Calculations on an ordered monolayer of the amine C6H7N (R-NH2 → RNH2*, R = phenyl) on clean Ta(110) with optB88-vdW on rev-vdW-DF2 geometries (remark: this kind of calculation missed its lab check; at one density or more, not every molecule is bonded to the surface; at one density or more, a ring has leant over, and binds through its carbons) yield a most favourable monolayer density in terms of energy per molecule (of 3.72, 4.35 and 5.21) of 4.35 molecules/nm².
Calculations on the Si-N cleavage reaction in silicon nitride wet etching by aqueous HF$_2$⁻ (model cluster SiF$_3$-NHSiF$_3$) (3 further explicit waters, etchant at 1 mol/L, associative path) with LC-ωPBE-D3(BJ)/SMD//B3LYP-D4 (remark: this method missed its lab check; a structure keeps a stray imaginary mode) yield a ΔG(INT4) vs. separated reactants (adduct, 25 °C) of -47.9 kJ mol⁻¹.
With r2SCAN, we obtain for the Si-O complex (substitutional Si and off-center substitutional O on two Ir sites) in Ir (Fm$\bar{3}$m) (108-site supercell, 4.26 Å apart, on lattice sites 4.72 Å apart, sharing 1 host neighbour, O beside 3 Ir) (remark: this method missed its lab check on indium's pairs in Cu and Ag; may include binding to the vacancy beside O; the interaction reaches far, so further shells and periodic images may matter) a binding energy E$_b$ (positive values indicate an attractive interaction) of 0.122 eV.
With one-shot HSE06 on r2SCAN+rVV10 orbitals and geometries, we obtain for a free-standing (110) film of 10 cation layers cut from rock salt (Fm-3m) ZnO (2×2 cell, with 5 H2O taken up on each face per 51 Å² cell) (remark: not checked against measurements) an E − E(bulk P63mc wurtzite + free H$_2$O) at 0 K of 195.5 meV per cation and an energy of the bulk phase the film was cut from, relative to bulk wurtzite (P63mc) of 256.7 meV per cation.
With r2SCAN+rVV10 + harmonic transition-state theory on rescaled rev-vdW-DF2 geometries and vibrations, we obtain for inward O diffusion at Ru(10$\bar{1}$1) (the most weakly bound atom of an adsorbed layer of 15.1 O atoms/nm² (10 per cell), with the others left on the surface, from its most stable site up to 2.15 Å deep to that 2.15 to 4.3 Å deep) (remark: not checked against measurements) a log₁₀(k/s⁻¹) at 200 °C of -12.6, a log₁₀(k/s⁻¹) at 300 °C of -8.1 and a log₁₀(k/s⁻¹) at 400 °C of -4.9.
Calculations on the H-decorated V_O near the interface of SiO$_2$ on the polar faces of 4H-polytype SiC (2.6 Å into the amorphous SiO2 from interface 1, the Si face, (0001), of 4H-SiC against SiO2) with HISS (remark: one site in one model; the carrier is trapped on other atoms nearby; the passivant doesn't stay bonded at the defect; not checked against measurements) yield an energy released on binding a free H atom, with the defect in charge state +1 both before and after of 3.57 eV.
Calculations on the point defect Si$_{\mathrm{Al}}$ in alpha-Al$_2$O$_3$ (R$\bar{3}$c) (net spin 1 μB at charge 0 and 0 μB at charge -1, in a metastable form at charge 0) with DD-r2SCAN (remark: it has rearranged away from the named sites; one charge is never the lowest (negative U)) yield a (−1/0) level relative to the valence band maximum of 6.99 eV and a (−1/0) level's depth below the conduction band minimum of 3.16 eV.
With PBE0-D3(BJ)/SMD//B3LYP-D4, we obtain for Si-N bond breaking by H2O (HF-assisted, aqueous, Si3N4 cluster model Si(NHSiH$_3$)$_2$F-NHSiH$_3$) (3 further explicit waters, etchant at 1 mol/L, associative path) (remark: this method missed its lab check; another of the molecules may react from a side branch more easily; ωB97M-V's Si-N barriers are far below those from measured etch rates) a ΔG‡(25 °C, largest rise from reactants or any earlier minimum) of 56.9 kJ mol⁻¹.
Calculations on an O atom (bonded to 3 Ga at 1.92 to 2.09 Å) in non-crystalline In-Ga oxide of metal composition In:Ga = 1:2 (defect-free, quenched sample 5) with r2SCAN (remark: such values missed their lab check; a learned potential made the glass) yield an oxygen-17 quadrupolar coupling C_Q of -3.37 MHz and a η$_Q$ of 0.59.
With binary-encounter-Bethe (BEB) theory on G0W0 levels//ωB97X-D3(BJ), we obtain for gaseous Sb(SH)3 (name: tris(sulfanyl)antimony) (remark: not checked against measurements) a Maxwellian-averaged ionization rate coefficient at an electron temperature of 2 eV of 8.4e-16 m³/s, a Maxwellian-averaged ionization rate coefficient at an electron temperature of 3 eV of 6e-15 m³/s, a Maxwellian-averaged ionization rate coefficient at an electron temperature of 5 eV of 3.4e-14 m³/s and a Maxwellian-averaged ionization rate coefficient at an electron temperature of 10 eV of 1.5e-13 m³/s.
Calculations on the Ti$_{\mathrm{Zr}}$-V$_{\mathrm{O}}$ associate in monoclinic ZrO$_2$ (P2$_1$/c) (in its lowest form at each charge) with DD-r2SCAN (remark: not checked against measurements) yield a relaxation volume for q = +1, E$_F$ at the VBM of -4.1 Å³ and a defect relaxation volume in charge state +1 at E$_F$ = E$_{CBM}$ of -3.8 Å³.
With rev-vdW-DF2, we obtain for HCl on Ru/Si-terminated RuSi(110) (CsCl type) with 3.1 Cl/nm² precoverage (0.97 nm² cell) (remark: an adsorbed state may be short-lived) a net charge of the adsorbed species by Bader analysis of 0.05 e, a Δφ on adsorption of -0.25 eV and a highest-frequency harmonic mode of the adsorbate of 2594 cm-1.